First-principles data

r²SCAN+rVV10 predicts that the reaction MoCl5 → MoCl4* + Cl* at a full inhibitor layer of butanethiol (bound by BuSH → C4H9S* + ½ H2; 5.9 per nm²), less one molecule per cell, on bare Cu(100) (1.01 nm² cell) (remark: not checked against measurements; an inhibitor lifts off the surface, over an unknown barrier; includes a rearrangement of the surface; the inhibitors move aside, over an unknown barrier; the reference layer relaxed to a lower form; the top may be a constrained point on the way into the layer) has a transition-state energy (relative to the separated reactants) of -0.49 eV and a shift of the transition-state energy by the inhibitor (inhibited less uninhibited surface, each at its best site) of 3.70 eV.

HSE06-D3(BJ)//r²SCAN+rVV10 predicts that the reaction O-[C3H9Si]* + Hf(OiPr)4 → O-Hf(OiPr)3* + [C3H9Si]OiPr (Hf(OiPr)4 = tetraisopropoxohafnium) at a full inhibitor layer of (dimethylamino)trimethylsilane (bound by SiMe3(NMe2) + H* → SiC3H9* + C2H7N; 2.5 per nm²) on a-HfO$_{2}$ (6.7 OH/nm²) (slab cell with a surface area of 1.19 nm²) (remark: not checked against measurements; one patch of a glass that a learned potential made) has a transition-state energy (relative to the separated reactants) of 0.19 eV, a reaction energy (from the separated reactants to the adsorbed products) of -0.82 eV and a reaction energy (from the separated reactants to the separated products) of -0.56 eV.